Simulation summary

| crystal | symmetry | case | method | remark | top zone-centre optical mode [cm⁻¹] |
|---|---|---|---|---|---|
| CdRhNiSn | F-43m | - | PBEsol | without LO-TO splitting | 184 |
| Ag1 Sc1 Te2 | P4̄m2 | - | PBEsol | without LO-TO splitting | 232 |
| Ag3 F1 S1 | R3 | - | PBEsol | without LO-TO splitting | 295 |
| In1 Li1 Ni1 Rh1 | F4̄3m | - | HSE06 | without LO-TO splitting | 390 |
| Cu1 Ni1 Sb2 Sr2 | P6̄m2 | biaxially strained by +2.4% in the (0001) plane, cell otherwise fixed | MACE-MPA-0 (machine-learned potential) | without LO-TO splitting | 150 |
| As2 In3 Li1 Te2 | P4̄m2 | - | PET-OMat-S (machine-learned potential) | without LO-TO splitting | 309 |
| Mg2ScZn | F-43m | - | PET-OMat-S (machine-learned potential) | without LO-TO splitting | 271 |
| SrGeS2 | Pm | - | PBEsol | without LO-TO splitting | 336 |
| Li2ScTlS2Se2 | P1 | - | PBEsol | without LO-TO splitting | 364 |
| Ca1 Mo2 O4 | I4₁/amd | uniaxial strain ∥ [100]: +1.2% | HSE06 | without LO-TO splitting | 598 |
| B5 N3 P2 | Imm2 | - | PBEsol | without LO-TO splitting | 1061 |
| B1 In1 Ti2 Zr1 | P4/mmm | - | PET-OMat-S (machine-learned potential) | without LO-TO splitting | 640 |
| MoNAs | Cmc21 | - | PET-MAD-S 1.6 (machine-learned potential) | without LO-TO splitting | 620 |
| Al5 Bi1 P3 Sb1 | R3m | - | SevenNet-0 (machine-learned potential) | without LO-TO splitting | 418 |
| As3 In6 P1 Sb2 | P4̄m2 | - | PET-OMat-S (machine-learned potential) | without LO-TO splitting | 271 |
| Cu3 Nb1 S3 Se1 | R3m | - | PBEsol | without LO-TO splitting | 427 |